r2SCAN gives a dilute Sc solute in SrRuO3 in Pnma (remark: it replaces Ru) a dissolution enthalpy under solute-saturated conditions of -0.05 eV and a ΔV of 4.7 Å³ per solute atom.
r2SCAN gives a dilute Mn solute in intermetallic Ti2Ag in I4/mmm, No. 139 (remark: it replaces Ag) a dissolution enthalpy under solute-saturated conditions of 0.56 eV, a ΔV of -1.3 Å³ per solute atom and an impurity moment μ_imp of 3.9 μB.
r2SCAN gives a dilute S solute in SrNiSn3 in I4mm (remark: it replaces Sn) a dissolution enthalpy under solute-saturated conditions of 1.89 eV and a ΔV of -2.8 Å³ per solute atom.
r2SCAN gives a dilute Co solute in B27-TiB (remark: it replaces B) a dissolution enthalpy under solute-saturated conditions of 1.86 eV and a ΔV of 7.1 Å³ per solute atom.
r2SCAN gives a dilute Ba_Y center in AlB2-type YB2 a dissolution enthalpy under solute-saturated conditions of 4.86 eV and a ΔV of 8.9 Å³ per solute atom.
r2SCAN gives a dilute Sc solute in L12 Mn3Ge (remark: it replaces Mn) a dissolution enthalpy under solute-saturated conditions of 1.28 eV, a ΔV of 11.5 Å³ per solute atom and an impurity moment μ_imp of 0.2 μB.
r2SCAN gives a dilute As solute in Ni3P-type Ta3Ge (remark: it replaces Ge) a dissolution enthalpy under solute-saturated conditions of 0.00 eV and a ΔV of -0.8 Å³ per solute atom.
r2SCAN predicts that a dilute Pt solute in HfTi3N4 in Pm-3m (remark: it replaces N) has a dissolution enthalpy under solute-saturated conditions of 3.38 eV and a ΔV of 15.0 Å³ per solute atom.
r2SCAN predicts that a dilute Cu solute in ruthenium oxide (RuO2) in P4_2/mnm, No. 136 (remark: it replaces Ru) has a dissolution enthalpy under solute-saturated conditions of 0.72 eV, a ΔV of -1.3 Å³ per solute atom and an impurity moment μ_imp of 0.4 μB.
r2SCAN predicts that a dilute Al solute in yttrium boride (YB12) in Fm-3m, No. 225 (remark: it replaces Y) has a dissolution enthalpy under solute-saturated conditions of 3.23 eV, a ΔV of -3.0 Å³ per solute atom and an E_bind of the solute with its most strongly bound neighboring vacancy of 0.80 eV.
r2SCAN predicts that a dilute In solute in cobalt iron selenide (CoFe2Se4) in C2/m, No. 12 (remark: it replaces Fe) has a dissolution enthalpy under solute-saturated conditions of 0.92 eV and a ΔV of 12.6 Å³ per solute atom.
r2SCAN predicts that a dilute Si solute in intermetallic Y3Mg7Ru in P6_3/mmc, No. 194 (remark: it replaces Ru) has a dissolution enthalpy under solute-saturated conditions of 0.85 eV and a ΔV of -0.1 Å³ per solute atom.
r2SCAN gives a dilute Ge solute in intermetallic HfMn6Sn6 in P6/mmm, No. 191 (remark: it replaces Sn) a dissolution enthalpy under solute-saturated conditions of 1.00 eV and a ΔV of -9.7 Å³ per solute atom.
r2SCAN gives a dilute Cu solute in intermetallic Fe2MnAl in I4mm, No. 107 (remark: it replaces Mn) a dissolution enthalpy under solute-saturated conditions of 0.23 eV and a ΔV of -1.0 Å³ per solute atom.
r2SCAN gives a dilute Mn solute in L12 Cu3Al in Pm-3m (remark: it replaces Cu) a dissolution enthalpy under solute-saturated conditions of 0.33 eV, a ΔV of 3.1 Å³ per solute atom and an impurity moment μ_imp of 3.5 μB.
r2SCAN predicts that a dilute Ta solute in HfMoN2 in Pnma (remark: it replaces Mo) has a dissolution enthalpy under solute-saturated conditions of 0.28 eV and a ΔV of 1.7 Å³ per solute atom.